Computed values

1. monoclinic AgBeAlTe3 (Cc), start: r²SCAN, carriers: holes: G0W0@r²SCAN, with spin-orbit coupling where it matters, at 300 K DOS mass of holes mdh from G0W0 quasiparticle bands 0.68 m0